Simulation summary

When the gas-phase dissociative ionization e⁻ + ZrF(NMe2) → ZrF + NMe2⁺ (rearranged) + 2 e⁻ is calculated with ωB97M-V//ωB97X-D3(BJ) (remark: not checked against measurements; a ground state's spin is unsure), the minimum energy thermochemically required for the reaction at 0 K is 9.42 eV.
When the decomposition of surface-bound N₂O to surface-bound N₂ and O on Ru(0001) with 9.8 coadsorbed CO per nm² (A = 1.02 nm²) is calculated with RPBE//rev-vdW-DF2, the activation barrier for the back reaction starting from separately adsorbed products is 3.27 eV, the TS energy vs. gas-phase reactant is 1.10 eV and the ETS(covered) − ETS(clean), both relative to the gas phase is 1.22 eV.
We ran harmonic transition-state theory on optB88-vdW//rev-vdW-DF2 on the reaction Mo(cyclo[CCHCHCHCH])* → Mo* + cyclo[CCHCHCHCH]* on Si-terminated hexagonal MoSi2(10-11) (remark: the same calculation in rev-vdW-DF2 missed its lab check on barriers; DFT didn't follow the whole path) and found that its log10 of the rate constant of the forward reaction in s⁻¹ at 200 °C is -7.7, its log10 of the rate constant of the forward reaction in s⁻¹ at 300 °C is -3.9, its log10 of the rate constant of the forward reaction in s⁻¹ at 400 °C is -1.3 and its log10 of the reverse reaction rate per site in s⁻¹ at unit coverages and 300 °C is 7.5.
When SiMe3(NMe2) adsorbed on AlN(0001), with OH on three in four of the top Al atoms and H2O on the rest (coverage 1.00 × 10¹⁴ cm⁻², molecular state) is calculated with rev-vdW-DF2//r2SCAN+rVV10 (remark: not checked against measurements; the slab has an unscreened polarization field; the surface is metastable, as it has a lower form), the adsorption energy (negative if bound) is -0.61 eV.
When Bᵢ in zirconium silicate (ZrSiO₄) [I4₁/amd] is calculated with r2SCAN with HSE06 band edges (remark: a lower state may be missing; a charge may not be stable; the host's gap may be too narrow), the charge-state transition level (-/2-) referenced to the VBM is 5.39 eV, the charge-state transition level (-/2-) under the CBM is 1.06 eV, the charge-state transition level (2-/3-) referenced to the VBM is 5.56 eV and the charge-state transition level (2-/3-) under the CBM is 0.89 eV.
We ran RPBE on Si dangling bond back-bonded to two Si and one O near the Al₂O₃/Si(001) interface (0.6 Å into the Si from interface 1, the upper (001) face of Si against Al2O3, total charge 0, reaction: Si• + H2 → Si-H + H) (remark: one path at one site in one model; may include a change elsewhere in the stack; the same calculation in HSE06 missed its lab check) and found that its reaction energy for infinitely separated reactants and products is 1.40 eV.
When the reaction N2H4* → NH2NH* + H* on Rh(111) precovered with 1.3 (Cp) per nm² (1.57 nm² cell) is calculated with harmonic transition-state theory on r2SCAN+rVV10//rev-vdW-DF2 (remark: the same calculation in rev-vdW-DF2 missed its lab check on clean surfaces' barriers; any barrier to entering the layer is left out; the slab's lower magnetic state isn't used), the log10 of the reactive uptake coefficient at 300 °C, excluding site blocking by the layer is 0.0.
We ran r2SCAN-D4//ωB97X-D3(BJ) on gaseous Mo(PMe3) (name: (trimethylphosphine)molybdenum) (remark: not checked against measurements) and found that its anion VDE (anion is a weakly bound complex of fragments) is 0.44 eV.